cesium ruthenium vanadium oxide CsRuV₂O₈ (C2/m) by r2SCAN -> average volume of cesium atoms by Bader partitioning 36.4 Å^3, average volume of ruthenium atoms by Bader partitioning 9.6 Å^3, average volume of vanadium atoms by Bader partitioning 7.9 Å^3, average volume of oxygen atoms by Bader partitioning 16.8 Å^3
rubidium ytterbium oxide RbYbO₂ (R3̄m) by r2SCAN -> average volume of rubidium atoms by Bader partitioning 22.3 Å^3, average volume of ytterbium atoms by Bader partitioning 12.7 Å^3, average volume of oxygen atoms by Bader partitioning 15.3 Å^3
CsF₆ORe (P2₁/c) by r2SCAN -> effective mass of electrons at an angle of 3° to the crystallographic c axis 36 m_e, electron mass parallel to the b-axis 50 m_e
calcium titanium nitride Ca₅Ti₂N₆ (P1̄) by r2SCAN -> cell volume per atom 15 Å³ per atom
rubidium yttrium actinium selenide Rb₃Y₂AcSe₆ (C2/m) by r2SCAN+rVV10 -> average volume of rubidium atoms by Bader partitioning 28.8 Å^3, average volume of yttrium atoms by Bader partitioning 15.7 Å^3, average volume of actinium atoms by Bader partitioning 25.6 Å^3, average volume of selenium atoms by Bader partitioning 40.3 Å^3
EuCl2F (C2/c) by HSE06 -> theoretical minimum vertical gap between the valence and conduction bands 1.96 eV
nickel boride Ni₂B (Pnma) by r2SCAN -> unscreened plasma frequency 3.76 eV, root mean square (RMS) electron velocity on the Fermi surface 2.91 ×10⁵ m/s, ρλ 10.7 ×10⁻¹⁶ Ω m², lowest Drude plasma frequency 3.28 eV, ħω_p (max) 4.14 eV, ρλ along the most favorable axis 8.88 ×10⁻¹⁶ Ω m²
intermetallic YPtAu (I4mm) by r2SCAN -> EFG Vzz (Y) -0.16 ×10²¹ V/m², electric field gradient asymmetry η at the yttrium nucleus 0.00